DD-r2SCANH gives Hf incorporated on the Y sublattice (HfY) in Y$_{2}$LuAlO$_{6}$ [R$\bar{3}$] (1/8 substitution) a calculated widest gap near the Fermi level of 3.958 eV, a calculated gap between filled and empty levels of 2.921 eV, a net spin moment of the cell of 1 μB and a largest spin moment on one atom of 0.151 μB.
HSE06 hybrid DFT gives Li$_{3}$Tl$_{12}$S$_{2}$F$_{13}$ [P1] (closely spaced impurity pair) a calculated widest gap near the Fermi level of 2.585 eV and a calculated gap between filled and empty levels of 2.585 eV.
r2SCAN meta-GGA predicts that a neutral Ti-on-Co antisite (next to 8 Co and 4 Ti) in TiMoCo6 [P4/mmm] (32-atom cell) has a density of states within about 0.4 eV of the Fermi level of 0.790 states/eV per atom.
HSE12+SOC gives the (100) facet of ScAlGe [C2/m] (12.3 Å thick film) a density of states within about 0.2 eV of the Fermi level of 0.376 states/eV per atom.